Q: What does HSE06 + SOC give for PtSi3As2 in #1?
A: The undoped electrical conductivity over relaxation time along the best-conducting direction at 600 K is 0.0053 ×10¹⁸ per Ω m s, the undoped electrical conductivity over relaxation time along the best-conducting direction at 900 K is 0.13 ×10¹⁸ per Ω m s, the undoped σ/τ along the second-best conducting axis at 600 K is 0.0037 ×10¹⁸ per Ω m s, the undoped σ/τ along the second-best conducting axis at 900 K is 0.085 ×10¹⁸ per Ω m s, the σ3/τ (undoped, 600 K) is 0.0019 ×10¹⁸ per Ω m s and the σ3/τ (undoped, 900 K) is 0.069 ×10¹⁸ per Ω m s.

Task: estimate the DFT (r2SCAN) result for Sr2PbZrO6 in #14.
Answer: averaged Sr self-IFC 107 N/m, averaged Pb self-IFC 353 N/m, averaged Zr self-IFC 338 N/m and averaged O self-IFC 152 N/m

Task: estimate the r²SCAN+U result for MgFeSiO4 in Pnma.
Answer: Mg root mean square displacement (1D RMSD) at 0 K 0.051 Å, Fe root mean square displacement (1D RMSD) at 0 K 0.042 Å, Si root mean square displacement (1D RMSD) at 0 K 0.040 Å and O root mean square displacement (1D RMSD) at 0 K 0.054 Å

Q: What does r²SCAN+rVV10 give for rhombohedral graphite (C) in R-3m?
A: The closest C–C contact distance is 1.42 Å.

Q: What does DFT (r2SCAN) give for Nd3GaO6 in Cmc21 (at 300 K)?
A: The frequency at which the normalised accumulated lattice thermal conductivity reaches 50% is 49 1/cm and the frequency at which the normalised accumulated lattice thermal conductivity reaches 90% is 134 1/cm.

Q: What does DFT (r2SCAN) give for Pb2O3 in #148?
A: The E above hull is 30 meV atom⁻¹, the crystal binding energy relative to isolated atoms is 3.91 eV atom⁻¹, the volumetric mass density is 8.61 g/cm³ and the ΔHf (incl. SOC) is -0.972 eV atom⁻¹.
When Pb2O3 (P21/c) is measured, the formation enthalpy is -491.7 kJ/mol (298 K). When Pb2O3 (monoclinic, P21/c) is measured, the density is 10.05 g/cm³.

Q: What does r²SCAN+rVV10 and r²SCAN give for (H3O)Al(H5O2)F5·2H2O in #7 (remark: signs depend on the cell's orientation)?
A: The piezoelectric stress constant (e11) is 0.10 C/m2, the piezoelectric stress constant (e12) is 0.05 C/m2, the piezoelectric stress constant (e13) is 0.07 C/m2, the piezoelectric stress constant (e15) is 0.02 C/m2, the piezoelectric stress constant (e24) is 0.03 C/m2 and the piezoelectric stress constant (e26) is 0.06 C/m2.

Task: estimate the r²SCAN+U result for BaFe2(P2O7)2 in #2 (at 600 K).
Answer: cubic anharmonicity of the forces at classical thermal amplitudes as a percentage of the harmonic term 18, percent 4-phonon contribution to τ⁻¹ of heat-carrying phonons 15 and 100 × κC/(κP + κC) 26

Q: What does DFT (r2SCAN) give for CaTi4N6 in #63?
A: The electron polaron coupling constant α is 0.852, the binding energy of the electron polaron is 66 meV, the electron polaron effective mass is 1.1 m0 and the mean energy of the longitudinal polar phonons is 77 meV.

Q: What does DFT (r2SCAN) give for Gd2VO4(AsO4) in #119?
A: The Gd root mean square displacement (1D RMSD) at 0 K is 0.031 Å, the V root mean square displacement (1D RMSD) at 0 K is 0.036 Å, the As root mean square displacement (1D RMSD) at 0 K is 0.034 Å and the O root mean square displacement (1D RMSD) at 0 K is 0.060 Å.

Task: estimate the HSE06 + SOC result for hole-type charge carriers in Sn2TeS6 in #162.
Answer: S (900 K, doping 1e+18 cm⁻³) 671 uV/K, S (900 K, doping 1e+19 cm⁻³) 479 uV/K, S (900 K, doping 1e+20 cm⁻³) 284 uV/K and S (900 K, doping 1e+21 cm⁻³) 117 uV/K

Q: What does DFT (r2SCAN) give for Lu2Ge2O7 in C2/m (remark: without LO-TO splitting)?
A: The maximum zone-center phonon frequency (no LO-TO splitting) is 986 1/cm.